DFT results

A Ga atom (bonded to 5 O; 3.70 Å from the defect) at an O vacancy holding one H (charge -1; as H on metal; the missing O was bonded to 3 Ga; nearest metals Ga at 1.7 Å, Ga at 1.7 Å, Ga at 1.7 Å, Ga at 3.5 Å and Ga at 3.7 Å) in amorphous mixed oxide of indium, gallium and zinc in the atomic proportions 1:4:1 was studied in r2SCAN (remark: not checked against measurements; a learned potential made the glass; metals trap two of the electrons, and in HSE06 such forms are almost never as stable as charge +1; without the cell's charged background, about 0.2 eV higher per unit of positive charge; with the core hole its sign may differ), where its initial-state Ga 1s binding-energy shift (relative to its element's mean in the defect-free film) equals -0.37 eV and its initial-state Ga 1s binding-energy shift (relative to the same atom without the defect) equals -0.41 eV. A Ga atom (bonded to 5 O; 4.00 Å from the defect) at interstitial H (charge -1; as a hydroxyl; nearest metals Ga at 2.4 Å, Zn at 2.7 Å, Ga at 2.7 Å, Ga at 3.0 Å and Zn at 3.1 Å) in a-GaZnO (Ga:Zn = 2:1) was studied in r2SCAN (remark: not checked against measurements; a learned potential made the glass; metals trap two of the electrons; without the cell's charged background, about 0.2 eV higher per unit of positive charge; with the core hole its sign may differ), where its initial-state Ga 1s binding-energy shift (relative to its element's mean in the defect-free film) equals 0.12 eV and its initial-state Ga 1s binding-energy shift (relative to the same atom without the defect) equals -0.33 eV.